First-principles data

[optB86b-vdW on r²SCAN geometries] TaSi2 (tantalum silicide) (P6222), Nb_i migration (remark: not checked against measurements): migration barrier (along [001]) = 0.94 eV, migration barrier (in all three dimensions) = 1.04 eV, solution energy at the highest saddle (against bulk Nb) = 6.13 eV
[RPBE on r²SCAN geometries] MoN (molybdenum nitride) (Pnma), Nb diffusion via vacancies, Mo-site substitution plus Mo vacancy, b < c < a cell convention (remark: not checked against measurements; the perfect host can distort, which makes this less sure; activation energies built on it missed their lab check): migration barrier (along [010]) = 2.89 eV, upper bound on the migration barrier (in all three dimensions) = 2.89 eV, top of the highest hop in which the guest moves (above the lowest guest-vacancy pair) = 2.48 eV
[optB86b-vdW on r²SCAN geometries] Nb (Im-3m), Sc diffusion via vacancies, substitutional on the Nb site, paired with V_Nb (remark: not checked against measurements): migration barrier (in all three dimensions) = 0.67 eV, top of the highest hop in which the guest moves (above the lowest guest-vacancy pair) = 0.25 eV, solute-vacancy binding energy (positive if they attract) = 0.49 eV
[r²SCAN] Ta2C (tantalum carbide) (P-3m1), Ti diffusion via vacancies, substitutional on the Ta site, paired with V_Ta (remark: not checked against measurements; activation energies built on it missed their lab check): migration barrier (within the (001) plane) = 3.35 eV, upper bound on the migration barrier (in all three dimensions) = 6.06 eV, top of the highest hop in which the guest moves (above the lowest guest-vacancy pair) = 2.62 eV